Task: estimate the r2SCAN+rVV10//rev-vdW-DF2 result for the reaction Al(C2H5)2(Cp)* → Al(C2H5)2* + (Cp)* on Al-terminated θ-CuAl2(001) (remark: the same calculation in rev-vdW-DF2 missed its lab check; an adsorbate's ring lies on the surface, and has nearly left its metal).
Answer: ETS − EIS, with the adsorbed reactant as initial state 0.30 eV